PET-OMat-S (machine-learned potential) run on In3BSbAs3 in Amm2 finished: mean atomic volume = 27 Å^3/atom
GGA-PBEsol run on RuCo2Ni2 in R-3m finished: computed VBM–CBM gap = 0.0 eV
PET-OMat-S (machine-learned potential) run on In3AlPAs3 in Cm finished: E_f = -0.3 eV per atom
PET-OMat-S (machine-learned potential) run on ScPt5P in P4/mmm finished: E_f = -0.8 eV per atom
HSE run on Cd6S4TeSe in Cm finished: computed VBM–CBM gap = 1.9 eV
G0W0+BSE run on Ag2ZrF6 in P-31m finished: electron–hole binding energy of the lowest direct excitonic state = 1.822 eV, real part of the complex refractive index at 589 nm with excitonic effects = 1.622
PET-OMAD-S (machine-learned potential) run on Sc2InC in R3m (remark: without LO-TO splitting) finished: maximum zone-center phonon frequency (no LO-TO splitting) = 508 cm⁻¹
MACE-MPA-0+D3(BJ) (machine-learned potential) run on HfPt3S6Se2 in P3m1 finished: wavenumber of the lowest-lying optical phonon at the Brillouin zone centre (negative if imaginary) = 19.29 cm⁻¹
GGA-PBEsol run on PtPdAgSi in P4mm finished: Debye temperature from elastic constants = 267.1 K
vdW-DF3-opt1 run on IrPt2Al2 in P-3m1, P = 20 GPa finished: DOS within ~0.2 eV of EF = 0.218 states/eV per atom
GGA-PBEsol run on Mg2AgGaSe4 in I-42m, +3.38% shear deformation between [100] and [001] finished: wavenumber of the lowest-lying optical phonon at the Brillouin zone centre (negative if imaginary) = 42.23 cm⁻¹
r2SCAN+rVV10 run on MgScAgNi in F-43m finished: mean atomic volume = 17 Å^3/atom